DFT results

With r²SCAN+U, we obtain for monoclinic O2 Te1 V1 (C2/m) an average volume of vanadium atoms by Bader partitioning of 9.0 Å^3, an average volume of oxygen atoms by Bader partitioning of 12.5 Å^3 and an average volume of tellurium atoms by Bader partitioning of 22.2 Å^3.